Simulation summary

Formula & Case & Theory & Remark & Zn 1s binding energy shift in the initial-state approximation, relative to the Zn mean in the pristine film [eV] & Initial-state chemical shift of the Zn 1s XPS binding energy from the same atom's defect-free value [eV] \\
\hline
a-InGaZnO$_{4}$ obtained at a quenching rate of 3 K ps⁻¹ & Zn atom (bonded to 4 O; 2.72 Å from the defect) at interstitial H (charge -1; as H on metal; nearest metals Zn at 1.6 Å, Zn at 1.9 Å, In at 2.5 Å, Zn at 2.7 Å and In at 2.8 Å) & DFT-r2SCAN & not checked against measurements; a learned potential made the glass; usually not the lowest form at this charge; includes a lasting rearrangement of the glass; without the cell's charged background, about 0.2 eV higher per unit of positive charge; with the core hole its sign may differ & -0.18 & 0.06 \\
amorphous oxide with a metal composition of In:Ga:Zn = 3:2:1 & Zn atom (bonded to 4 O; 3.84 Å from the defect) at an O vacancy holding one H (charge +1; as H on metal; the missing O was bonded to 2 In and 2 Ga; nearest metals Ga at 2.1 Å, In at 2.2 Å, In at 2.2 Å, Ga at 2.4 Å and In at 3.5 Å) & DFT-r2SCAN & not checked against measurements; a learned potential made the glass; without the cell's charged background, about 0.2 eV higher per unit of positive charge; with the core hole its sign may differ & 0.33 & 0.08 \\
amorphous oxide with a metal composition of In:Ga:Zn = 2:2:1 & Zn atom (bonded to 4 O; 2.92 Å from the defect) at interstitial H (charge -1; as a hydroxyl; nearest metals Zn at 2.5 Å, In at 2.6 Å, In at 2.6 Å, Zn at 2.9 Å and Ga at 3.0 Å) & DFT-r2SCAN & not checked against measurements; a learned potential made the glass; metals trap two of the electrons, and in HSE06 such forms are almost never as stable as charge +1; includes a lasting rearrangement of the glass; without the cell's charged background, about 0.2 eV higher per unit of positive charge; with the core hole its sign may differ & -0.20 & 0.17 \\
amorphous oxide with a metal composition of In:Ga:Zn = 4:1:1 & Zn atom (bonded to 4 O; 3.00 Å from the defect) at an O vacancy holding one H (charge +1; as H on metal; the missing O was bonded to 3 In and 1 Ga; nearest metals In at 2.1 Å, Ga at 2.2 Å, In at 2.3 Å, In at 2.7 Å and Zn at 3.0 Å) & DFT-r2SCAN & not checked against measurements; a learned potential made the glass; without the cell's charged background, about 0.2 eV higher per unit of positive charge; with the core hole its sign may differ & 0.29 & 0.12 \\
amorphous oxide with a metal composition of In:Ga:Zn = 3:1:2 & Zn atom (bonded to 4 O; 2.93 Å from the defect) at an O vacancy (charge 0; the missing O was bonded to 2 In, 1 Ga and 1 Zn; nearest metals In at 1.5 Å, In at 1.7 Å, Ga at 2.3 Å, Zn at 2.9 Å and Ga at 3.4 Å) & DFT-r2SCAN & not checked against measurements; a learned potential made the glass; includes a lasting rearrangement of the glass; with the core hole its sign may differ & 0.10 & 0.03 \\
amorphous oxide with a metal composition of In:Ga:Zn = 1:3:6 & Zn atom (bonded to 4 O; 3.47 Å from the defect) at an O vacancy holding one H (charge +1; as H on metal; the missing O was bonded to 1 Ga and 3 Zn; nearest metals Zn at 1.8 Å, Zn at 1.9 Å, Zn at 2.3 Å, Ga at 2.8 Å and Zn at 3.3 Å) & DFT-r2SCAN & not checked against measurements; a learned potential made the glass; without the cell's charged background, about 0.2 eV higher per unit of positive charge; with the core hole its sign may differ & -0.15 & 0.10 \\
amorphous In-Ga-Zn oxide (In:Ga:Zn = 1:2:1) & Zn atom (bonded to 4 O; 3.10 Å from the defect) at an O vacancy holding one H (charge -1; as H on metal; the missing O was bonded to 1 In, 1 Ga and 1 Zn; nearest metals Ga at 1.7 Å, In at 2.1 Å, Zn at 2.5 Å, Ga at 2.9 Å and Ga at 3.1 Å) & DFT-r2SCAN & not checked against measurements; a learned potential made the glass; it may ionize in a larger cell; metals trap two of the electrons, and in HSE06 such forms are almost never as stable as charge +1; without the cell's charged background, about 0.2 eV higher per unit of positive charge; with the core hole its sign may differ & 0.52 & 0.27 \\
a-GaZnO (Ga:Zn = 2:1) & Zn atom (bonded to 4 O; to 5 O without the defect; 2.61 Å from the defect) at an O vacancy (charge 0; the missing O was bonded to 2 Ga and 2 Zn; nearest metals Ga at 1.4 Å, Ga at 1.6 Å, Zn at 2.1 Å, Zn at 2.6 Å and Ga at 3.4 Å) & DFT-r2SCAN & not checked against measurements; a learned potential made the glass; with the core hole its sign may differ & -0.44 & -0.01 \\